Computed values

Within HSE06, Fe on Al's site in alpha-Al2O3 [R-3c] (charge +2, spin 3/2, about C3 symmetry, nucleus: O with 1 Fe at 1.80 Å and 3 Al at 1.93 to 2.13 Å, 1.8 Å from the atom with the most spin, mean of 3 alike) is found to have a net p spin on the atom (in its PAW sphere) of 0.061 electrons.
Within HSE06, Hf on Si's site next to a vacancy of O in alpha-quartz SiO2 [P3221] (charge +1, spin 1/2, about C1 symmetry, nucleus: O with 2 Si at 1.58 to 1.64 Å, 1.58 Å from the atom with the most spin) (remark: this charge is never the stable one) is found to have a net p spin on the atom (in its PAW sphere) of 0.054 electrons.
Within HSE06, a S-for-O substitution (S_O) in m-HfO2 (charge +1, spin 1/2, on the O site with 3 Hf at a mean 2.08 Å, about C1 symmetry, nucleus: O with 4 Hf at 2.16 to 2.28 Å, 2.82 Å from the atom with the most spin) (remark: this charge is never the stable one) is found to have a net p spin on the atom (in its PAW sphere) of 0.039 electrons.
B on Ga's site next to interstitial N in wurtzite GaN [P63mc] (charge +1, spin 1, about Cs symmetry, nucleus: N with 4 Ga at 1.89 to 1.94 Å, 2.77 Å from the atom with the most spin) was studied in HSE06, where its net p spin on the atom (in its PAW sphere) equals 0.030 electrons.
Within HSE06, the vacancy–Si complex (Vac_N–Si_N) in beta-Si3N4 (charge +1, spin 1/2, on the N site with 3 Si at a mean 1.73 Å and the N site with 3 Si at a mean 1.74 Å, about C1 symmetry, nucleus: N with 3 Si at 1.74 to 1.79 Å, 4.32 Å from the atom with the most spin) is found to have a net p spin on the atom (in its PAW sphere) of 0.025 electrons.
Within HSE06, a Li-for-In substitution (Li_In) in bixbyite In2O3 (charge -1, spin 1/2, on the In site with 6 O at a mean 2.19 Å, about C1 symmetry, nucleus: O with 3 In at 2.17 to 2.28 Å, with the most spin) (remark: this charge is never the stable one) is found to have a net p spin on the atom (in its PAW sphere) of 0.689 electrons.
Cu on Ti's site in rutile TiO2 [P42/mnm] (charge +2, spin 5/2, about C1 symmetry, nucleus: O with 2 Ti at 1.89 to 1.99 Å and 1 Cu at 1.96 Å, 1.96 Å from the atom with the most spin, mean of 2 alike) was studied in HSE06 (remark: a lower, rearranged state exists), where its net p spin on the atom (in its PAW sphere) equals 0.144 electrons.
Within HSE06, a C-for-O substitution (C_O) in monoclinic ZrO2 (charge +2, spin 1, on the O site with 3 Zr at a mean 2.09 Å, about C1 symmetry, nucleus: O with 4 Zr at 2.15 to 2.28 Å, 2.67 Å from the atom with the most spin) (remark: this charge is never the stable one; the ground state is unsure) is found to have a net p spin on the atom (in its PAW sphere) of 0.024 electrons.
Within HSE06, the N–F complex (N_O–F_O) in InGaZnO4 [P2/m, monoclinic] (Ga and Zn ordered in rows, charge +1, spin 1/2, on the O site with 2 Ga and 2 Zn at a mean 2.03 Å and the O site with 3 In and 1 Zn at a mean 2.12 Å, about Cs symmetry, nucleus: N with 2 Ga at 1.92 Å and 1 Zn at 1.95 Å, part of the defect and with the most spin) is found to have a net p spin on the atom (in its PAW sphere) of 0.556 electrons.
Within HSE06, interstitial N in HfZrO4 [Pc] (polar orthorhombic phase, Hf and Zr in alternate (001) planes, charge 0, spin 1/2, about C1 symmetry, nucleus: O with 1 N at 1.34 Å, 2 Zr at 2.10 to 2.16 Å and 1 Hf at 2.74 Å, 1.34 Å from the atom with the most spin) is found to have a net p spin on the atom (in its PAW sphere) of 0.146 electrons.
Within HSE06, a Se-for-O substitution (Se_O) in wurtzite ZnO (charge +1, spin 1/2, about C1 symmetry, nucleus: O with 4 Zn at 1.92 to 2.00 Å, 3.25 Å from the atom with the most spin) is found to have a net p spin on the atom (in its PAW sphere) of 0.047 electrons.
A Si vacancy defect (Vac_Si) in Si2N2O [Cmc21, orthorhombic] (charge +1, spin 1/2, about C1 symmetry, nucleus: O with 1 Si at 1.64 Å, with the most spin) was studied in HSE06 (remark: the state is in doubt), where its net p spin on the atom (in its PAW sphere) equals 0.639 electrons.